## Ge₃₉Sb₂₇Se₃₄ glass (at.%)
r2SCAN with HSE06's shift results
remark: a learned potential made the glass; this method failed a lab check: Tauc gap, between like materials
calculated Tauc gap: 0.408 eV

## H₄₃Si₅₇ glass (density 1.769 g/cm³)
r2SCAN with HSE06's shift results
remark: a learned potential made the glass; this method failed a lab check: refractive index
refractive index at 633 nm: 2.922